Computed values

Crystal  Case  Theory  Remark  Result
amorphous In2O3  O atom (bonded to 3 In; 3.65 Å from the defect) at an O vacancy (charge +2; the missing O was bonded to 3 In; nearest metals In at 2.0 Å, In at 2.1 Å, In at 2.2 Å, In at 3.4 Å and In at 3.6 Å)  LAK on r²SCAN geometries  such values missed their lab check; a learned potential made the glass  C_Q(¹⁷O) 3.82 MHz
amorphous InGaO_x (In/Ga = 2/1)  O atom (bonded to 2 In and 1 Ga; 2.02 Å from the defect) at interstitial H (charge +1; as a hydroxyl; nearest metals Ga at 2.6 Å, In at 2.7 Å, In at 2.8 Å, In at 2.8 Å and Ga at 3.1 Å)  LAK on r²SCAN geometries  such values missed their lab check; a learned potential made the glass  C_Q(¹⁷O) 3.69 MHz
amorphous InGaO_x (In/Ga = 1/2)  O atom (bonded to 2 In and 1 Ga; to 2 In and 2 Ga without the defect; 3.14 Å from the defect) at interstitial H (charge -1; as H on metal; nearest metals Ga at 1.6 Å, In at 1.9 Å, Ga at 2.9 Å, Ga at 3.3 Å and In at 3.6 Å)  HSE06 on r²SCAN geometries  such values missed their lab check; a learned potential made the glass; usually not the lowest form at this charge  C_Q(¹⁷O) 5.31 MHz
amorphous multicomponent oxide with In, Ga and Zn cations in a mole ratio of 4:1:1  O atom (bonded to 2 In and 1 Zn at 2.00 to 2.11 Å), defect-free, melt-quenched sample 6  r²SCAN  such values missed their lab check; a learned potential made the glass  C_Q(¹⁷O) 3.55 MHz; η (EFG) 0.73
amorphous multicomponent oxide with In, Ga and Zn cations in a mole ratio of 2:1:3  O atom (bonded to 1 In, 1 Ga and 1 Zn; 3.11 Å from the defect) at interstitial H (charge -1; as a hydroxyl; nearest metals Zn at 2.6 Å, Zn at 2.6 Å, In at 2.6 Å, In at 2.8 Å and In at 2.8 Å)  r²SCAN  such values missed their lab check; a learned potential made the glass; it may ionize in a larger cell; metals trap two of the electrons, and in HSE06 such forms are almost never as stable as charge +1; includes a lasting rearrangement of the glass  C_Q(¹⁷O) 5.16 MHz; η (EFG) 0.29
amorphous GaZnO_x (Ga/Zn = 1/1)  O atom (bonded to 1 Ga and 2 Zn; 3.73 Å from the defect) at interstitial H (charge -1; as a hydroxyl; nearest metals Zn at 2.4 Å, Ga at 2.5 Å, Ga at 2.6 Å, Zn at 2.6 Å and Ga at 2.9 Å)  HSE06 on r²SCAN geometries  such values missed their lab check; a learned potential made the glass; metals trap two of the electrons  C_Q(¹⁷O) 5.30 MHz
amorphous In-Ga oxide (In:Ga = 1:5)  O atom (bonded to 2 In and 1 Ga at 1.81 to 2.15 Å), defect-free, quenched sample 5  HSE06 on r²SCAN geometries  such values missed their lab check; a learned potential made the glass; the sign means little, as η is near 1  C_Q(¹⁷O) 4.03 MHz
amorphous multicomponent oxide with In, Ga and Zn cations in a mole ratio of 3:2:1  O atom (bonded to 1 In, 1 Ga and 2 Zn; 2.87 Å from the defect) at an O vacancy (charge 0; the missing O was bonded to 1 In, 1 Ga and 2 Zn; nearest metals Ga at 1.7 Å, Zn at 2.0 Å, In at 2.4 Å, Zn at 2.5 Å and Ga at 3.2 Å)  HSE06 on r²SCAN geometries  such values missed their lab check; a learned potential made the glass  C_Q(¹⁷O) -2.01 MHz
amorphous multicomponent oxide with In, Ga and Zn cations in a mole ratio of 2:3:1  O atom (bonded to 1 In, 1 Ga and 1 Zn; 2.69 Å from the defect) at interstitial H (charge -1; as a hydroxyl; nearest metals Zn at 2.4 Å, In at 2.5 Å, In at 2.5 Å, Ga at 2.7 Å and Ga at 2.7 Å)  r²SCAN  such values missed their lab check; a learned potential made the glass; metals trap two of the electrons, and in HSE06 such forms are almost never as stable as charge +1  C_Q(¹⁷O) 3.40 MHz; η (EFG) 0.73
amorphous Ga-Zn oxide (Ga:Zn = 5:1)  O atom (bonded to 2 Ga; 3.73 Å from the defect) at interstitial H (charge -1; as a hydroxyl; nearest metals Ga at 2.4 Å, Ga at 2.5 Å, Ga at 2.8 Å, Ga at 3.0 Å and Ga at 3.2 Å)  HSE06 on r²SCAN geometries  such values missed their lab check; a learned potential made the glass; metals trap two of the electrons; includes a lasting rearrangement of the glass  C_Q(¹⁷O) 4.74 MHz
amorphous multicomponent oxide with In, Ga and Zn cations in a mole ratio of 2:1:2  O atom (bonded to 1 In and 3 Zn; 3.00 Å from the defect) at an O vacancy holding one H (charge -1; as H on metal; the missing O was bonded to 2 In and 2 Zn; nearest metals In at 2.0 Å, Zn at 2.0 Å, In at 2.1 Å, Zn at 2.3 Å and Ga at 3.4 Å)  HSE06 on r²SCAN geometries  such values missed their lab check; a learned potential made the glass; it may ionize in a larger cell; metals trap two of the electrons, and in HSE06 such forms are almost never as stable as charge +1  C_Q(¹⁷O) 1.30 MHz
amorphous GaZnO_x (Ga/Zn = 1/2)  O atom (of a hydroxyl; neighbours Zn at 2.00 Å (which has 4 O), Zn at 2.05 Å (4 O), Zn at 2.34 Å (5 O); H at 0.981 Å; 0.98 Å from the defect) at interstitial H (charge +1; as a hydroxyl; nearest metals Zn at 2.3 Å, Zn at 2.4 Å, Ga at 2.6 Å, Zn at 2.7 Å and Zn at 3.1 Å)  LAK on r²SCAN geometries  such values missed their lab check; a learned potential made the glass; includes a lasting rearrangement of the glass  C_Q(¹⁷O) -5.13 MHz; η (EFG) 0.10
amorphous GaZnO_x (Ga/Zn = 2/1)  O atom (bonded to 2 Ga and 1 Zn; 3.70 Å from the defect) at an O vacancy (charge 0; the missing O was bonded to 3 Ga; nearest metals Ga at 1.4 Å, Ga at 2.2 Å, Ga at 2.8 Å, Zn at 3.3 Å and Ga at 3.3 Å)  r²SCAN  such values missed their lab check; a learned potential made the glass  C_Q(¹⁷O) 5.75 MHz; η (EFG) 0.16
amorphous InZnO_x (In/Zn = 1/5)  O atom (bonded to 4 Zn; 3.49 Å from the defect) at interstitial H (charge -1; as a hydroxyl; nearest metals Zn at 2.4 Å, Zn at 2.6 Å, Zn at 2.7 Å, Zn at 2.9 Å and Zn at 3.0 Å)  LAK on r²SCAN geometries  such values missed their lab check; a learned potential made the glass; it may ionize in a larger cell; metals trap two of the electrons, and in HSE06 such forms are almost never as stable as charge +1  C_Q(¹⁷O) -1.17 MHz
amorphous In-Zn oxide (In:Zn = 1:2)  O atom (bonded to 5 Zn; 2.76 Å from the defect) at an O vacancy (charge +2; the missing O was bonded to 1 In and 3 Zn; nearest metals Zn at 1.9 Å, Zn at 2.3 Å, In at 2.3 Å, Zn at 2.6 Å and Zn at 2.9 Å)  HSE06 on r²SCAN geometries  such values missed their lab check; a learned potential made the glass  C_Q(¹⁷O) 2.13 MHz
amorphous InZnO_x (In/Zn = 1/3)  O atom (bonded to 2 In and 2 Zn; 3.65 Å from the defect) at an O vacancy with one H 3.7 Å away (charge -1; as H on metal; the missing O was bonded to 4 Zn; the metals nearest to the vacant site are Zn at 1.3 Å, Zn at 1.7 Å, Zn at 1.7 Å, Zn at 2.8 Å and In at 3.3 Å)  r²SCAN  such values missed their lab check; a learned potential made the glass; it may ionize in a larger cell; metals trap two of the electrons, and in HSE06 such forms are almost never as stable as charge +1; includes a lasting rearrangement of the glass  C_Q(¹⁷O) -1.68 MHz; η (EFG) 0.42
amorphous GaZnO_x (Ga/Zn = 1/5)  O atom (bonded to 4 Zn; 3.16 Å from the defect) at interstitial H (charge -1; as H on metal; nearest metals Zn at 1.6 Å, Zn at 1.7 Å, Zn at 2.4 Å, Zn at 2.4 Å and Zn at 3.0 Å)  r²SCAN  such values missed their lab check; a learned potential made the glass; usually not the lowest form at this charge  C_Q(¹⁷O) 2.64 MHz; η (EFG) 0.71
amorphous multicomponent oxide with In, Ga and Zn cations in a mole ratio of 1:3:2  O atom (bonded to 1 In, 2 Ga and 1 Zn at 1.98 to 2.23 Å), defect-free, melt-quenched sample 8  HSE06 on r²SCAN geometries  such values missed their lab check; a learned potential made the glass  C_Q(¹⁷O) 2.31 MHz
amorphous multicomponent oxide with In, Ga and Zn cations in a mole ratio of 5:1:3  O atom (bonded to 1 Ga and 3 Zn; 2.64 Å from the defect) at an O vacancy holding one H (charge +1; as H on metal; the missing O was bonded to 2 In and 2 Zn; nearest metals Zn at 1.9 Å, Zn at 2.0 Å, In at 2.2 Å, In at 2.4 Å and Ga at 3.3 Å)  r²SCAN  such values missed their lab check; a learned potential made the glass  C_Q(¹⁷O) 3.17 MHz; η (EFG) 0.46
amorphous InZnO_x (In/Zn = 2/1)  O atom (bonded to 4 Zn; 2.91 Å from the defect) at interstitial H (charge -1; as H on metal; nearest metals In at 1.8 Å, Zn at 2.2 Å, Zn at 2.5 Å, In at 2.7 Å and In at 3.0 Å)  HSE06 on r²SCAN geometries  such values missed their lab check; a learned potential made the glass; usually not the lowest form at this charge; includes a lasting rearrangement of the glass  C_Q(¹⁷O) -1.70 MHz
amorphous InGaZnO₄ (a-InGaZnO₄)  O atom (bonded to 2 Ga and 1 Zn; 2.87 Å from the defect) at interstitial H (charge -1; as H on metal; nearest metals In at 1.8 Å, In at 2.2 Å, Zn at 2.4 Å, Ga at 3.1 Å and Ga at 3.3 Å)  LAK on r²SCAN geometries  such values missed their lab check; a learned potential made the glass; usually not the lowest form at this charge; includes a lasting rearrangement of the glass  C_Q(¹⁷O) 5.57 MHz
amorphous InGaO_x (In/Ga = 3/1)  O atom (bonded to 4 In; 3.16 Å from the defect) at an O vacancy (charge 0; the missing O was bonded to 3 In and 1 Ga; nearest metals Ga at 1.6 Å, In at 2.0 Å, In at 2.3 Å, In at 2.7 Å and Ga at 3.4 Å)  HSE06 on r²SCAN geometries  such values missed their lab check; a learned potential made the glass; it may ionize in a larger cell  C_Q(¹⁷O) -2.80 MHz
amorphous multicomponent oxide with In, Ga and Zn cations in a mole ratio of 1:3:6  O atom (bonded to 1 In, 2 Ga and 1 Zn; 2.83 Å from the defect) at an O vacancy holding two H (charge 0; as two H on metals; the missing O was bonded to 2 Ga and 1 Zn; nearest metals Ga at 1.8 Å, Ga at 1.9 Å, Zn at 2.5 Å, Ga at 2.6 Å and Zn at 3.2 Å)  LAK on r²SCAN geometries  such values missed their lab check; a learned potential made the glass; the sign means little, as η is near 1  C_Q(¹⁷O) -3.94 MHz
amorphous multicomponent oxide with In, Ga and Zn cations in a mole ratio of 3:1:2  O atom (bonded to 1 In and 2 Ga; 2.90 Å from the defect) at an O vacancy (charge 0; the missing O was bonded to 2 In, 1 Ga and 1 Zn; nearest metals In at 1.7 Å, Ga at 1.8 Å, In at 2.7 Å, Zn at 2.7 Å and Ga at 3.6 Å)  LAK on r²SCAN geometries  such values missed their lab check; a learned potential made the glass  C_Q(¹⁷O) 4.81 MHz